DFT results

## tin silicide SnSi3 (P2/m)
PBE0 results
computed E_g: 1.24 eV